First-principles data

With HISS, we obtain for the O vacancy (V_O) in monoclinic HfO2 (space group #14) (on the O site with 3 Hf neighbours at a mean 2.08 Å, net spin 1 μB at charge +1 and 0 μB at charge 0, in a metastable form at charge 0) (remark: such values missed their lab check) an Eem for electron capture at q = +1 (vertical, if radiative) of 0.75 eV and a vertical electron photoionization energy of the defect in charge state 0 of 2.96 eV.
With HISS, we obtain for Ru incorporated on the Zr sublattice (Ru_Zr) in baddeleyite (O2Zr) (net spin 1 μB at charge -1 and 0 μB at charge -2) (remark: the host also self-traps holes; such values missed their lab check) a classical (Franck-Condon) emission energy for radiative hole capture at charge -2 of 3.61 eV and a vertical absorption energy for exciting a valence band electron to the defect at charge -1 of 5.53 eV.